Calculations on a two-dimensional (2D) nanosheet of GdTe$_{3}$ with HSE06 (remark: doubtful) yield a degree of spin polarisation around E$_{F}$ of 2.71 %.
Calculations on the Fe$_{7}$Ni$_{3}$(100) surface (C2/m, no. 12) (film thickness 6.3 Å) with HSE06 (remark: doubtful) yield a degree of spin polarisation around E$_{F}$ of -52.72 %.
Calculations on Co substituting for Cr in VCr2Mn3 (P4/mmm) (1 in 8) with r2SCAN+rVV10 (remark: doubtful) yield a degree of spin polarisation around E$_{F}$ of 41.10 %, a total spin moment m$_{s}$ of the cell of 29.05 μB and a maximum local spin moment of 3.659 μB.
With r2SCAN+rVV10, we obtain for the Co$_{2}$Cu$_{5}$(100) surface (Immm, no. 71) (film thickness 3.7 Å) (remark: doubtful) a degree of spin polarisation around E$_{F}$ of -35.95 %.
Calculations on the FeRhPdZn(110) surface (F$\bar{4}$3m, no. 216) (film thickness 8.4 Å) with LDA (remark: doubtful) yield a degree of spin polarisation around E$_{F}$ of -62.47 %.
Calculations on In on the Mg site in Mg$_{2}$VO$_{4}$ (Fd$\bar{3}$m, no. 227) (1-in-8 replacement) with HSE06 yield a degree of spin polarisation around E$_{F}$ of 100 % and a total spin moment m$_{s}$ of the cell of 5 μB.
Calculations on Pt on the Fe site (next to 4 Fe and 4 Ga) in D03 Fe$_{3}$Ga (1-in-24 replacement) with r2SCAN yield a degree of spin polarisation around E$_{F}$ of -50.40 %, a total spin moment m$_{s}$ of the cell of 58.89 μB and a maximum local spin moment of 2.824 μB.
Calculations on Mg$_{8}$MnNi$_{15}$ (R$\bar{3}$m, no. 166) with HSE06 (remark: doubtful) yield a degree of spin polarisation around E$_{F}$ of -2.58 %.
Calculations on the neutral barium vacancy in tetragonal BaMnP2Rh (I-4m2) (cell size N_atoms = 25) with HSE06 (remark: doubtful) yield a degree of spin polarisation around E$_{F}$ of 1.85 %, a total spin moment m$_{s}$ of the cell of 14.74 μB and a maximum local spin moment of 3.473 μB.
With HSE06, we obtain for the Nb$_{2}$Cu$_{3}$Al(10$\bar{1}$0) surface (P6$_{3}$/mmc, no. 194) (film thickness 12.8 Å) (remark: doubtful) a degree of spin polarisation around E$_{F}$ of -26.95 %.
Calculations on the MgMnAu$_{2}$(110) surface (Fm$\bar{3}$m, no. 225) (film thickness 6.8 Å) with PBEsol (remark: doubtful) yield a degree of spin polarisation around E$_{F}$ of -29.02 %.
With r2SCAN, we obtain for Sb on the Te site (3-fold site) in LaMnOTe$_{2}$ (C2/m, no. 12) (1-in-12 replacement) (remark: not the ground state; doubtful: the average over energy may be far from the value at the Fermi level itself, and can even change the other way) a degree of spin polarisation around E$_{F}$ of 66.24 %.
Calculations on Fe on the Mn site in MnCo$_{2}$Ge (Fm$\bar{3}$m, no. 225) (1-in-8 replacement) with PBEsol (remark: doubtful: the average over energy may be far from the value at the Fermi level itself, and can even change the other way) yield a degree of spin polarisation around E$_{F}$ of 41.22 %.
With r2SCAN, we obtain for a (100)-cut slab of CePd2Si2 (thickness of about 8 Å, with substitution of the outermost Ce by Ca) (remark: doubtful) a degree of spin polarisation around E$_{F}$ of 18.68 % and a maximum local spin moment of 0.751 μB.
Calculations on Co substituting for Cu in La5CuBi3 (P63/mcm) (1 in 4) with PBEsol yield a degree of spin polarisation around E$_{F}$ of 0.13 % and a maximum local spin moment of 0.042 μB.
Calculations on Te on the S site (site 2 of 8) in MoVSn$_{2}$S$_{8}$ (P3m1, no. 156) (1-in-32 replacement) with mBEEF (remark: doubtful: the average over energy may be far from the value at the Fermi level itself, and can even change the other way) yield a degree of spin polarisation around E$_{F}$ of 25.32 %.